Calculated properties

r2SCAN gives Ag<sub>4</sub>Au<sub>3</sub>Ga [Immm] an imaginary part of the dielectric constant due to interband transitions at 0.5 eV of 82, an imaginary part of the dielectric constant due to interband transitions at 0.75 eV of 41, an imaginary part of the dielectric constant due to interband transitions at 1 eV of 20, an imaginary part of the dielectric constant due to interband transitions at 1.25 eV of 18, an imaginary part of the dielectric constant due to interband transitions at 1.5 eV of 13 and an imaginary part of the dielectric constant due to interband transitions at 2 eV of 4.7.
r2SCAN predicts that Ca<sub>2</sub>GaAl<sub>2</sub> [C2/m] has an imaginary part of the dielectric constant due to interband transitions at 3 eV of 13 and an imaginary part of the dielectric constant due to interband transitions at 5 eV of 4.4.
r2SCAN predicts that Ag3Au2Ge [Imma] has an imaginary part of the dielectric constant due to interband transitions at 0.5 eV of 73, an imaginary part of the dielectric constant due to interband transitions at 0.75 eV of 44, an imaginary part of the dielectric constant due to interband transitions at 1 eV of 33, an imaginary part of the dielectric constant due to interband transitions at 1.25 eV of 27, an imaginary part of the dielectric constant due to interband transitions at 1.5 eV of 22 and an imaginary part of the dielectric constant due to interband transitions at 2 eV of 17.
r2SCAN predicts that LaPd<sub>2</sub>PtSi [P4mm] has an imaginary part of the dielectric constant due to interband transitions at 0.5 eV of 65, an imaginary part of the dielectric constant due to interband transitions at 0.75 eV of 36, an imaginary part of the dielectric constant due to interband transitions at 1 eV of 26, an imaginary part of the dielectric constant due to interband transitions at 1.25 eV of 26, an imaginary part of the dielectric constant due to interband transitions at 1.5 eV of 22 and an imaginary part of the dielectric constant due to interband transitions at 2 eV of 13.
r2SCAN gives Cu<sub>4</sub>InP<sub>10</sub> [R3m] an imaginary part of the dielectric constant due to interband transitions at 3 eV of 10 and an imaginary part of the dielectric constant due to interband transitions at 5 eV of 12.
r2SCAN predicts that Mg<sub>5</sub>RhPd<sub>6</sub> [Immm] has an imaginary part of the dielectric constant due to interband transitions at 3 eV of 9.0 and an imaginary part of the dielectric constant due to interband transitions at 5 eV of 4.9.
r2SCAN gives ordered MgIn<sub>0.75</sub>Al<sub>0.25</sub> [P4/mmm] an imaginary part of the dielectric constant due to interband transitions at 3 eV of 5.9 and an imaginary part of the dielectric constant due to interband transitions at 5 eV of 0.88.
r2SCAN gives CrFeAs [P-62m] an imaginary part of the dielectric constant due to interband transitions at 0.5 eV of 35, an imaginary part of the dielectric constant due to interband transitions at 0.75 eV of 24, an imaginary part of the dielectric constant due to interband transitions at 1 eV of 19, an imaginary part of the dielectric constant due to interband transitions at 1.25 eV of 19, an imaginary part of the dielectric constant due to interband transitions at 1.5 eV of 21 and an imaginary part of the dielectric constant due to interband transitions at 2 eV of 16.
r2SCAN predicts that SmCo2Ge2 [I4/mmm] has an imaginary part of the dielectric constant due to interband transitions at 0.5 eV of 55, an imaginary part of the dielectric constant due to interband transitions at 0.75 eV of 29, an imaginary part of the dielectric constant due to interband transitions at 1 eV of 21, an imaginary part of the dielectric constant due to interband transitions at 1.25 eV of 18, an imaginary part of the dielectric constant due to interband transitions at 1.5 eV of 13 and an imaginary part of the dielectric constant due to interband transitions at 2 eV of 13.
r²SCAN+rVV10 gives TiSnSe<sub>3</sub> [P2<sub>1</sub>/m] an imaginary part of the dielectric constant due to interband transitions at 0.5 eV of 6.8, an imaginary part of the dielectric constant due to interband transitions at 0.75 eV of 17, an imaginary part of the dielectric constant due to interband transitions at 1 eV of 18, an imaginary part of the dielectric constant due to interband transitions at 1.25 eV of 17, an imaginary part of the dielectric constant due to interband transitions at 1.5 eV of 13 and an imaginary part of the dielectric constant due to interband transitions at 2 eV of 7.0.
r2SCAN gives Sc<sub>2</sub>ZrGa<sub>9</sub> [P4/mmm] an imaginary part of the dielectric constant due to interband transitions at 3 eV of 16 and an imaginary part of the dielectric constant due to interband transitions at 5 eV of 11.
r2SCAN gives PdPt<sub>5</sub>As [P4/mmm] an imaginary part of the dielectric constant due to interband transitions at 3 eV of 13 and an imaginary part of the dielectric constant due to interband transitions at 5 eV of 6.1.
r2SCAN gives CaMg<sub>2</sub>Zn<sub>9</sub> [R-3m] an imaginary part of the dielectric constant due to interband transitions at 3 eV of 12 and an imaginary part of the dielectric constant due to interband transitions at 5 eV of 2.9.
r2SCAN gives BaRhAuP [P4/nmm] an imaginary part of the dielectric constant due to interband transitions at 3 eV of 7.0 and an imaginary part of the dielectric constant due to interband transitions at 5 eV of 5.3.
r2SCAN gives SrCuAg [I-4m2] an imaginary part of the dielectric constant due to interband transitions at 3 eV of 5.1 and an imaginary part of the dielectric constant due to interband transitions at 5 eV of 2.5.
r2SCAN predicts that Ca<sub>2</sub>AgAl<sub>4</sub>Si<sub>3</sub> [P-4m2] has an imaginary part of the dielectric constant due to interband transitions at 0.5 eV of 49, an imaginary part of the dielectric constant due to interband transitions at 0.75 eV of 26, an imaginary part of the dielectric constant due to interband transitions at 1 eV of 20, an imaginary part of the dielectric constant due to interband transitions at 1.25 eV of 17, an imaginary part of the dielectric constant due to interband transitions at 1.5 eV of 24 and an imaginary part of the dielectric constant due to interband transitions at 2 eV of 20.
r2SCAN predicts that Ta2NiRh [I4/mmm] has an imaginary part of the dielectric constant due to interband transitions at 0.5 eV of 71, an imaginary part of the dielectric constant due to interband transitions at 0.75 eV of 40, an imaginary part of the dielectric constant due to interband transitions at 1 eV of 36, an imaginary part of the dielectric constant due to interband transitions at 1.25 eV of 34, an imaginary part of the dielectric constant due to interband transitions at 1.5 eV of 36 and an imaginary part of the dielectric constant due to interband transitions at 2 eV of 29.
r2SCAN gives CrNiPd<sub>2</sub> [P4/mmm] an imaginary part of the dielectric constant due to interband transitions at 0.5 eV of 110, an imaginary part of the dielectric constant due to interband transitions at 0.75 eV of 54, an imaginary part of the dielectric constant due to interband transitions at 1 eV of 34, an imaginary part of the dielectric constant due to interband transitions at 1.25 eV of 24, an imaginary part of the dielectric constant due to interband transitions at 1.5 eV of 18 and an imaginary part of the dielectric constant due to interband transitions at 2 eV of 15.
r2SCAN gives Ca<sub>2</sub>Ni<sub>3</sub>Ge<sub>5</sub> [Ibam] an imaginary part of the dielectric constant due to interband transitions at 3 eV of 12 and an imaginary part of the dielectric constant due to interband transitions at 5 eV of 9.1.
r2SCAN gives TaAg2Au8 [Immm] an imaginary part of the dielectric constant due to interband transitions at 0.5 eV of 50, an imaginary part of the dielectric constant due to interband transitions at 0.75 eV of 42, an imaginary part of the dielectric constant due to interband transitions at 1 eV of 40, an imaginary part of the dielectric constant due to interband transitions at 1.25 eV of 39, an imaginary part of the dielectric constant due to interband transitions at 1.5 eV of 39 and an imaginary part of the dielectric constant due to interband transitions at 2 eV of 28.
r2SCAN gives Hf<sub>2</sub>NiAu<sub>3</sub> [P4mm] an imaginary part of the dielectric constant due to interband transitions at 0.5 eV of 12, an imaginary part of the dielectric constant due to interband transitions at 0.75 eV of 12, an imaginary part of the dielectric constant due to interband transitions at 1 eV of 16, an imaginary part of the dielectric constant due to interband transitions at 1.25 eV of 15, an imaginary part of the dielectric constant due to interband transitions at 1.5 eV of 14 and an imaginary part of the dielectric constant due to interband transitions at 2 eV of 15.
r2SCAN predicts that Fe5B2 [Cmmm] has an imaginary part of the dielectric constant due to interband transitions at 0.5 eV of 66, an imaginary part of the dielectric constant due to interband transitions at 0.75 eV of 45, an imaginary part of the dielectric constant due to interband transitions at 1 eV of 36, an imaginary part of the dielectric constant due to interband transitions at 1.25 eV of 30, an imaginary part of the dielectric constant due to interband transitions at 1.5 eV of 26 and an imaginary part of the dielectric constant due to interband transitions at 2 eV of 25.
r2SCAN predicts that NiCu<sub>4</sub>Zn<sub>4</sub> [I4/mmm] has an imaginary part of the dielectric constant due to interband transitions at 0.5 eV of 62, an imaginary part of the dielectric constant due to interband transitions at 0.75 eV of 22, an imaginary part of the dielectric constant due to interband transitions at 1 eV of 15, an imaginary part of the dielectric constant due to interband transitions at 1.25 eV of 15, an imaginary part of the dielectric constant due to interband transitions at 1.5 eV of 15 and an imaginary part of the dielectric constant due to interband transitions at 2 eV of 13.
r2SCAN predicts that CaNiPdAl<sub>5</sub> [Imm2] has an imaginary part of the dielectric constant due to interband transitions at 3 eV of 16 and an imaginary part of the dielectric constant due to interband transitions at 5 eV of 5.6.